Calculated properties

formula, case, functional, remark, result
diamond cubic Si, "substitutional tungsten atom (W_Si), charge 0, spin 1, about Td symmetry, nucleus: W with 4 Si at 2.44 to 2.45 Å, part of the defect and with the most spin", DD-PBE0 on HSE06 geometries, "transition-metal guests' couplings missed their lab check; much of the isotropic part may be the PAW potential's error; the PAW potential made test molecules' isotropic parts too large; the orbital term is left out, and may be large; the isotropic part lacks core polarization", isotropic ¹⁸³W hyperfine coupling a -45.6 MHz
gaseous Ni(C5Me5)2, -, r2SCAN-D4//PBE0-D3(BJ), -, energy of the broken-symmetry singlet relative to the triplet 30.9 kJ/mol
an isolated pair of neutral Sb and Pb atoms, "lowest electronic state found, head-on collision, by centre-of-mass energy", scalar-relativistic r2SCAN, not checked against measurements, distance of closest approach (at 300 eV) 1.044 Å; distance of closest approach (at 1000 eV) 0.782 Å; distance of closest approach (at 3000 eV) 0.574 Å
clean Ru(0001), "Si atom (in C2H6NSi; bonded to N, and to 3 Ru of the surface) of reacted SiH3(NMe2) (split into C2H6NSi (on Ru) and 3 × H (on Ru)), coverage = 0.99/nm2", RPBE ΔSCF on r2SCAN+rVV10 geometries, not checked against measurements; other products may be lower, "core-level Si 2p3/2 binding-energy shift (relative to Si bonded to 3 H and N in gaseous SiH3(NMe2), after adding the adsorbate-free surface's work function) -2.21 eV"
the reaction Pt(PF3)4(g) + SiH4(g) → PtSi(s) + 4 PF3(g) + 2 H2(g), -, RPBE//rev-vdW-DF2, "this method missed its lab check, putting depositions too far uphill", electronic reaction energy 0.20 eV; reaction free energy with each gas at 1 bar (200 °C) -2.86 eV; reaction free energy with each gas at 1 bar (300 °C) -3.43 eV; reaction free energy with each gas at 1 bar (400 °C) -4.00 eV
gas-phase electron-impact dissociative ionization e + SiH2I2 → SiHI2⁺ + H + 2e, -, PBE0-D3(BJ)//ωB97X-D3(BJ), not checked against measurements, thermochemical threshold energy at 0 K 10.92 eV
unimolecular decomposition of InCl2(AsH3)(g) to InCl(AsH3)(g) and Cl(g), -, PBE0-D3(BJ)//ωB97X-D3(BJ), not checked against measurements, bond dissociation energy at 0 K 2.13 eV
"amorphous mixed oxide of indium, gallium and zinc in the atomic proportions 2:1:1", "O atom (bonded to 1 In, 1 Ga and 1 Zn; 1.76 Å from the defect) at interstitial H (charge -1; as a hydroxyl; nearest metals In at 2.5 Å, In at 2.7 Å, Zn at 2.8 Å, Zn at 2.8 Å and In at 2.9 Å)", DFT-r2SCAN, "not checked against measurements; a learned potential made the glass; the structure isn't a minimum in HSE06; metals trap two of the electrons, and in HSE06 such forms are almost never as stable as charge +1; includes a lasting rearrangement of the glass; without the cell's charged background, about 0.2 eV higher per unit of positive charge; with the core hole its sign may differ", initial-state O 1s binding-energy shift (relative to its element's mean in the defect-free film) 0.07 eV; initial-state O 1s binding-energy shift (relative to the same atom without the defect) 0.51 eV